RPBE gives HfGeSi4N8 (Pm, monoclinic) (+0.75% axial strain in the [010] direction) a computed minimum direct band gap of 3.004 eV. GGA-PBE predicts that WNb3O8 (P2/m, monoclinic) has a shortest O nearest-neighbour distance of 1.976 angstrom and a largest O–ligand distance in the first coordination shell of 2.094 angstrom. PBE+D3(BJ) predicts that TaW2ReSe8 (Pmm2) has a lattice constant a of 3.330 angstrom, a cell parameter along the b axis of 12.45 angstrom, a cell length c of 5.729 angstrom, a D_calc of 9.554 g/cm3, a mean nearest-neighbour (NN) spacing of 2.535 angstrom and a shortest Se nearest-neighbour distance of 2.515 angstrom. GFN1-xTB (tight binding) gives Mo3NbSe8 (Pmm2, orthorhombic) (remark: doubtful: it relaxed to a cell whose proportions differ from the given one's by over 8%) a V/N of 19.2 Å^3/atom. DFT-LDA predicts that a 2D slab of Bi2SeTe2 (remark: doubtful) has an EA of 5.00 eV. PBE0@PBE gives barium metasilicate (Amm2, orthorhombic) (biaxial ε∥ = -2%, (001) plane) a computed minimum direct band gap of 6.256 eV. r²SCAN gives AgSr2O6I (Fm-3m, cubic) a computed electronic band gap of 0.00 eV. rev-vdW-DF2 predicts that alpha-manganese sulfide (+2.4% biaxial strain in (001), no Poisson relaxation) (remark: not the ground state) has a magnetization M of 2.20 Bohr magnetons per atom.